Simulation summary

* HF-treated Si(110) (starting termination of one H per top Si, uptake of 4.8 HF per nm²), recoil ejection of H from the surface, kick along the outward normal to the H atom, which has 1 H-Si bond to the surface and lies 0.05 Å below the highest atom, 1.25 nm² cell at 0 K: r2SCAN meta-GGA length of its H-Si bond to the surface (before the kick) 1.48 Å, Bader charge of the kicked H (before the kick) -0.61 e